## normal Si-Si bond with an extra H atom near the interface of SiO₂ on the (001) face of relaxed Si₀.₅Ge₀.₅, located in Si₀.₅Ge₀.₅, interface 2 at a distance of 0.7 Å
TASK results
remark: one site in one model; the passivant doesn't stay bonded at the defect; the same calculation in HSE06 missed its lab check
transition level above valence band of Si0.5Ge0.5 (+1/-1): 0.38 eV